Computed values

## gallium(III) arsenide, complex of a tin dopant on a gallium site and a sulfur dopant on an arsenic site, 0 charge state, C_3v configuration
PBEsol at r2SCAN's lattice results
remark: the structure may be metastable in r2SCAN
mean bond length d_S–Ga from the defect S to its 3 nearest Ga atoms (64-atom host supercell, 1×1×1 k-mesh): 2.372 Å